MACE-MPA-0 (machine-learned potential) run on Sr2RuSnO6 (space group P4/mmm) (remark: without LO-TO splitting) finished: maximum zone-center phonon frequency (no LO-TO splitting) = 724 cm^-1
PBE+D3(BJ) run on InTe (space group P6̄m2), -1.5% isotropic strain within the (0001) plane (remark: without LO-TO splitting) finished: maximum zone-center phonon frequency (no LO-TO splitting) = 208 cm^-1
PBEsol run on α-AlLiO₂ (space group R3̄m), -0.5% isotropic strain within the (0001) plane (remark: without LO-TO splitting) finished: maximum zone-center phonon frequency (no LO-TO splitting) = 721 cm^-1
PET-OMat-S (machine-learned potential) run on Mg₄As₂Te (space group P6̄m2) (remark: without LO-TO splitting) finished: maximum zone-center phonon frequency (no LO-TO splitting) = 412 cm^-1
PBEsol run on HgSTe4 (space group Pmmn) (remark: without LO-TO splitting) finished: maximum zone-center phonon frequency (no LO-TO splitting) = 208 cm^-1
MACE-MPA-0 (machine-learned potential) run on NbZrGe2O8 (space group P-4m2) (remark: without LO-TO splitting) finished: maximum zone-center phonon frequency (no LO-TO splitting) = 680 cm^-1
MACE-MPA-0 (machine-learned potential) run on ZnRu₂La (space group P6₃/mmc) (remark: without LO-TO splitting) finished: maximum zone-center phonon frequency (no LO-TO splitting) = 251 cm^-1
PBE run on MoW₂O₉ (space group Cmmm) (remark: without LO-TO splitting) finished: maximum zone-center phonon frequency (no LO-TO splitting) = 937 cm^-1